Task: estimate the r²SCAN+rVV10 result for atomic Cl adsorbed on fluorinated bixbyite Y2O3(111), with 9.3 F per nm² (coverage 0.52 per nm²) (remark: a self-trapped state could be lower; the gap nearly closes, so it's sensitive to the cell and method; one of several forms of this termination).
Answer: q$_{ads}$ (Bader, net) -0.67 e, adsorption-induced vacuum level shift 1.11 eV and unsigned net spin moment of the adsorbate by Hirshfeld population analysis 0.13 μB

Q: What does rev-vdW-DF2 give for atomic Ru adsorbed on Al-terminated RuAl(100)?
A: The total net Bader charge summed over the adsorbate atoms is -1.99 e, the adsorption-induced work function shift Δφ for a surface area of 1.07 nm² per adsorbate is 0.20 eV and the highest harmonic wavenumber of the adsorbate is 190 1/cm.

Q: What does rev-vdW-DF2 give for Rh(acac)(CO)2 adsorbed on Rh(111) precovered with 5.7 NH per nm² (1.57 nm² cell, acac: acetylacetonate)?
A: The total net Bader charge summed over the adsorbate atoms is -0.50 e, the adsorption-induced work function change is 0.23 eV and the highest harmonic wavenumber of the adsorbate is 3091 1/cm.

Q: What does rev-vdW-DF2 give for CH$_3$CHCC adsorbed on the Co/Si termination of CoSi$_2$(110)?
A: The total net Bader charge summed over the adsorbate atoms is -1.93 e, the adsorption-induced work function shift Δφ for a surface area of 1.21 nm² per adsorbate is -0.24 eV and the highest harmonic wavenumber of the adsorbate is 3001 1/cm.

Task: estimate the rev-vdW-DF2 result for Ti(CH$_3$CH(CH$_3$)O) adsorbed at the (110) face of Al$_3$Ti with Al termination.
Answer: total net Bader charge summed over the adsorbate atoms 0.61 e, adsorption-induced work function shift Δφ for a surface area of 1.4 nm² per adsorbate -0.32 eV and highest harmonic wavenumber of the adsorbate 3023 1/cm

Task: estimate the rev-vdW-DF2 result for C2H5 adsorbed on Si-terminated ZrSi2(021) (axes c < a < b).
Answer: total net Bader charge summed over the adsorbate atoms -0.66 e, adsorption-induced work function shift Δφ for a surface area of 0.92 nm² per adsorbate -0.44 eV and highest harmonic wavenumber of the adsorbate 3002 1/cm

Q: What does r²SCAN+rVV10 give for trimethyl(pyrrolidino)silane adsorbed on Ru(0001), with a full layer of H in fcc hollows (undissociated, 0.99 molecules/nm²)?
A: The q$_{ads}$ (Bader, net) is 0.05 e and the work function change upon adsorption is -0.59 eV.

Q: What does rev-vdW-DF2 give for CHC(C)NH2 adsorbed on Co(0001)?
A: The total net Bader charge summed over the adsorbate atoms is -0.79 e, the adsorption-induced work function shift Δφ for a surface area of 0.85 nm² per adsorbate is -1.05 eV and the highest harmonic wavenumber of the adsorbate is 3562 1/cm.

Q: What does r²SCAN+rVV10 give for CoCp2 adsorbed on fluorinated monoclinic HfO2(001), with 7.6 bridging F per nm² (undissociated, 0.95 molecules/nm²) (remark: one of several forms of this termination; the surface is metastable, as it has a lower form)?
A: The q$_{ads}$ (Bader, net) is 0.15 e, the adsorption-induced vacuum level shift is -1.15 eV and the unsigned net spin moment of the adsorbate by Hirshfeld population analysis is 0.92 μB.

Q: What does r²SCAN+rVV10 give for In(NMe2)3 adsorbed on hydroxylated bixbyite In2O3(111), with 3.4 bridging OH per nm² (undissociated, 0.56 molecules/nm²) (remark: at best metastable, as a reacted form is lower in r2SCAN+rVV10; a bond of the surface opens)?
A: The q$_{ads}$ (Bader, net) is 0.14 e and the adsorption-induced vacuum level shift is -0.21 eV.

Q: What does r²SCAN+rVV10 give for AlCl3 adsorbed on bare MgO(100) (coverage 0.71 per nm², intact)?
A: The q$_{ads}$ (Bader, net) is -0.08 e and the adsorption-induced vacuum level shift is 1.04 eV.

Q: What does r²SCAN+rVV10 give for Al(tBu)3 adsorbed on α-cristobalite SiO2(101) with 4.9 single silanols per nm² (undissociated, 0.61 molecules/nm²)?
A: The q$_{ads}$ (Bader, net) is 0.08 e and the adsorption-induced vacuum level shift is 0.22 eV.

Q: What does rev-vdW-DF2 give for Ni(EtCp) adsorbed on Ni-terminated δ-Ni2Si(100) (axes b < a < c)?
A: The total net Bader charge summed over the adsorbate atoms is -0.22 e, the adsorption-induced work function shift Δφ for a surface area of 1.05 nm² per adsorbate is -1.05 eV and the highest harmonic wavenumber of the adsorbate is 3111 1/cm.

Task: estimate the rev-vdW-DF2 result for CHCHCHCHCHCHCHCH on the (111) surface of copper.
Answer: total net Bader charge summed over the adsorbate atoms -1.05 e, adsorption-induced work function shift Δφ for a surface area of 0.9 nm² per adsorbate -1.08 eV and highest harmonic wavenumber of the adsorbate 3048 1/cm

Q: What does rev-vdW-DF2 give for HCO adsorbed on Ir(111) with an F precoverage of 11.6 nm⁻² (surface cell area 1.03 nm²)?
A: The total net Bader charge summed over the adsorbate atoms is -0.02 e, the adsorption-induced work function change is -0.37 eV and the highest harmonic wavenumber of the adsorbate is 2937 1/cm.

Task: estimate the rev-vdW-DF2 result for the SiI$_2$OCH$_3$/HfSi(210) adsorption system (Si-terminated surface, crystal axes chosen so that b < c < a).
Answer: total net Bader charge summed over the adsorbate atoms -0.78 e, adsorption-induced work function shift Δφ for a surface area of 1.07 nm² per adsorbate 0.18 eV and highest harmonic wavenumber of the adsorbate 3040 1/cm